Simulation summary

In₄Te₃N in Pm-3m
functional: DFT-LDA
remark: doubtful: it includes the strain energy of another functional's geometry
energy of mixing from InTe and InN in the Fm-3m structure: 498.1 meV/atom

In4TeN3 in Pm-3m
functional: DFT (PBEsol)
remark: doubtful: the cell and its end members may not have kept one structure
energy of mixing from InTe and InN in the Fm-3m structure: 767.4 meV/atom